Computed values

Calculations on I4/mmm VNi3(112) on P63/mmc WSe2(0001) with r2SCAN+rVV10 yield a shortest film–substrate distance of 2.34 Å and a dipole potential step across the interface of 0.786 eV.
With r2SCAN+rVV10, we obtain for ZrN(100) on RbCl(100) a shortest film–substrate distance of 3.04 Å and a dipole potential step across the interface of 1.28 eV.
With r2SCAN+rVV10, we obtain for Au(111) on Sr$_3$P$_2$O$_8$(0001) a shortest film–substrate distance of 3.02 Å and a dipole potential step across the interface of 1.53 eV.
Calculations on TiAl(001) on CeO$_2$(111) with r2SCAN+rVV10 yield a shortest film–substrate distance of 1.86 Å and a dipole potential step across the interface of 0.209 eV.
Calculations on ScSe(100) on Ca$_2$GeO$_4$(010) with r2SCAN+rVV10 yield a shortest film–substrate distance of 1.94 Å and a dipole potential step across the interface of 1.08 eV.
With r2SCAN+rVV10, we obtain for hexagonal GaN(11$\bar{2}$0) on trigonal GeO$_2$(10$\bar{1}$0) a shortest film–substrate distance of 1.82 Å and a dipole potential step across the interface of -1.51 eV.
Calculations on TiAl$_3$(101) on cubic HfO$_2$(111), fit 2 with r2SCAN+rVV10 yield a shortest film–substrate distance of 1.87 Å and a dipole potential step across the interface of 0.955 eV.
With r2SCAN+rVV10, we obtain for AuSn(10$\bar{1}$0) on ZnSnP$_2$(101) a shortest film–substrate distance of 2.52 Å and a dipole potential step across the interface of -0.307 eV.
Calculations on Cr(110) on Lu$_2$O$_3$(110) with r2SCAN+rVV10 yield a shortest film–substrate distance of 2.05 Å and a dipole potential step across the interface of 2.88 eV.
Calculations on MoP(10$\bar{1}$0) on CuRhO$_2$(10$\bar{1}$4) with r2SCAN+rVV10 yield a shortest film–substrate distance of 1.60 Å.
Calculations on Al(110) on Li$_2$ZrF$_6$(10$\bar{1}$0) with r2SCAN+rVV10 yield a shortest film–substrate distance of 2.72 Å and a dipole potential step across the interface of 0.608 eV.
With r2SCAN+rVV10, we obtain for Al(110) on Cu$_3$NbSe$_4$(110), fit 2 a shortest film–substrate distance of 2.45 Å.
Calculations on CrB(021) on rhombohedral Ga$_2$O$_3$(0001) with r2SCAN+rVV10 yield a shortest film–substrate distance of 1.38 Å and a dipole potential step across the interface of 1.22 eV.
Calculations on I4/mmm Pa(101) on P4/nmm AcOBr(001) with r2SCAN+rVV10 yield a shortest film–substrate distance of 3.16 Å and a dipole potential step across the interface of 0.409 eV.
With r2SCAN+rVV10, we obtain for TbMg(110) on LiO(11$\bar{2}$0) a shortest film–substrate distance of 1.93 Å and a dipole potential step across the interface of 1.37 eV.
Calculations on Pm-3m VTc(110) on P2/c ScTaO4(110) with r2SCAN+rVV10 yield a shortest film–substrate distance of 1.95 Å and a dipole potential step across the interface of 1.26 eV.